Simulation summary

Crystal; System; Functional; Separation between the aluminum atom and each of its 3 nearest nitrogen atoms [Å]; Radial force constant kr between Al and each of its 3 nearest N neighbours [eV/Å²]; Interatomic distance r(Al–N) to the 4th closest N atom [Å]; Al–N stretching force constant for the 4th nearest N atom [eV/Å²]
α-GaN; Al at the Ga position, electrically neutral; DFT (r2SCAN); 1.90; 8.8; 1.90; 8.3